compound & symmetry & system & method & remark & core-level Y 3d binding-energy shift (relative to the same site in the perfect crystal) [eV] & core-level Y 3d binding-energy shift (relative to the mean over Y's sites in the perfect crystal) [eV] & initial-state part of the Y 3d shift (relative to the same site in the perfect crystal) [eV] & final-state (screening) part of the Y 3d shift (relative to the same site in the perfect crystal) [eV] \\
\hline
cubic Y2O3 & Ia-3 & vacancy of Y next to interstitial H, charge -2, on the Y site with 6 O at 2.25 to 2.33 Å, atom: Y with 6 O at 2.15 to 2.39 Å, 3.4 Å from the defect & r2SCAN ΔSCF & such values missed their lab check, which had only other elements & -0.90 & -0.82 & -0.89 & -0.01 \\